DFT results

* Sc3InO (Pm-3m): isotropic Eliashberg theory in PBEsol isotropic Eliashberg T$_{c}$ 0.0 K
* Ag2MnCl4 (Cmmm): r2SCAN+U+rVV10 (remark: the magnetic order is undecided) net spin moment 0.00 Bohr magnetons per atom
* NbNiB2 (Pnma): r2SCAN meta-GGA net spin moment 0.00 Bohr magnetons per atom
* LaNiCd2 (Cmcm): r2SCAN meta-GGA enthalpy of formation -0.36 eV per atom
* TlLaCd3Se5 (P3m1): r2SCAN+rVV10 mean atomic volume 29.8 A^3/atom
* BaHg2 (P6/mmm): r2SCAN meta-GGA mean atomic volume 32.2 A^3/atom
* Ni$_{3}$Si$_{7}$P$_{10}$ (Pmm2, no. 25): PBEsol, at 300 K with vibrations vibrationally corrected PBEsol equilibrium volume at room temperature 17.24 A^3/atom
* layered perovskite MoSr$_{2}$O$_{4}$: r2SCAN meta-GGA color coordinate difference a* − b* -39
* Y$_{3}$NaSiS$_{7}$ (P6$_{3}$, no. 173): HSE06 hybrid DFT calculated minimum direct energy gap 3.30 eV
* Sr3Ga2As4 (C2/c): r2SCAN+rVV10 ρ 4.85 g/cm³, energy above the lowest-energy combination of other phases -7 meV per atom, cohesive energy (E$_{coh}$) 3.74 eV per atom; vs lab value: density = 4.847 g/cm³ (single crystal, 200 K, calculated from X-ray cell)
* CrInS$_{2}$ (Cm, no. 8): r2SCAN+rVV10 calculated minimum direct energy gap 1.23 eV
* Al$_{2}$Li$_{2}$Te$_{3}$Se (C2, no. 5), carriers: holes: a model fitted to full electron-phonon transport (PBEsol, on bands fitted to HSE06's, with spin-orbit coupling) peak directionally averaged thermoelectric power factor for holes, predicted by a model fit to full matrix elements 5.0 μW/(cm K²)
* Cu$_{3}$Ge$_{4}$As$_{7}$ (C2, no. 5): r2SCAN meta-GGA ρ 5.54 g/cm³, energy above the lowest-energy combination of other phases 13 meV per atom, cohesive energy (E$_{coh}$) 3.42 eV per atom, N(E$_{F}$) 0.40 per eV per atom
* Sr$_{2}$LiGe$_{6}$ (Amm2, no. 38): r2SCAN meta-GGA ρ 5.08 g/cm³, energy above the lowest-energy combination of other phases 174 meV per atom, cohesive energy (E$_{coh}$) 3.45 eV per atom, N(E$_{F}$) 0.36 per eV per atom
* Pd$_{3}$Ca (Pm-3m, no. 221): anisotropic Eliashberg theory in PBEsol superconducting critical temperature T$_{c}$ (anisotropic Migdal–Eliashberg) 0.0 K
* VK$_{3}$O$_{4}$ (I-42m, no. 121): r2SCAN meta-GGA calculated bandgap energy 4.19 eV
* GaSe (P-3m1): r2SCAN meta-GGA r2SCAN electronic dielectric constant 6.83; vs lab value: GaSe (phase not stated): electronic permittivity = 6.55
* LiMgRuGa (F-43m): DFT (PBEsol) square-wire resistivity ρ (w = 8 nm, T = 300 K) 23.6 micro-ohm cm
* InPdTh (P-62m, no. 189): r2SCAN meta-GGA mean atomic volume 23.3 A^3/atom
* ordered LiMg$_{0.5}$Hg$_{0.5}$ (Fm-3m, no. 225): r2SCAN meta-GGA mean atomic volume 17.5 A^3/atom
* Cs3LiAg2Te3 (P3m1): r2SCAN+rVV10 min. optical phonon freq. (Γ point) 29 1/cm, highest zone-centre phonon wavenumber with the longitudinal-optical (LO) correction 319 1/cm
* W$_{3}$La$_{2}$O$_{12}$ (C2/c, no. 15): r2SCAN meta-GGA high-frequency dielectric constant ε$_{∞}$ 3.73, min. optical phonon freq. (Γ point) 37 1/cm, highest zone-centre phonon wavenumber with the longitudinal-optical (LO) correction 975 1/cm
* AlInPd$_{4}$Mg (P4/mmm, no. 123): r2SCAN meta-GGA net spin moment 0.00 Bohr magnetons per atom
* Rh2Ir7C (R3m): r2SCAN meta-GGA energy above the lowest-energy combination of other phases 149 meV per atom, N(E$_{F}$) 0.90 per eV per atom
* Li4NH (R-3m): r2SCAN meta-GGA enthalpy of formation -0.39 eV per atom
* Na24BeTe7F12 (P3m1): r2SCAN meta-GGA enthalpy of formation -2.12 eV per atom
* Al$_{2}$NiSrO$_{6}$ (P-31m, no. 162): r2SCAN+U ρ 4.09 g/cm³, energy above the lowest-energy combination of other phases -6 meV per atom
* ordered YSn$_{0.75}$Si$_{0.25}$ (Amm2, no. 38): isotropic Eliashberg theory in PBEsol isotropic Eliashberg T$_{c}$ 0.0 K
* Al$_{3}$PdLa (I4mm, no. 107): phonons alone in PBEsol, at 300 K electron mean free path at room temperature 6.6 nm
* Ni$_{2}$MgH$_{3}$ (I4/mmm, no. 139): r2SCAN meta-GGA ω$_{max}$(Γ) without LO-TO splitting 1787 1/cm, frequency of the lowest-lying optical mode 177 1/cm, H vibrational wavenumber (in phase with its own images) 985 1/cm
* Th$_{2}$CsS$_{6}$ (Immm, no. 71): r2SCAN+rVV10 mean atomic volume 27.1 A^3/atom
* BaSn2 (P-3m1): r2SCAN with spin-orbit coupling E$_{inv}$ (r2SCAN, negative for inverted bands) -1.45 eV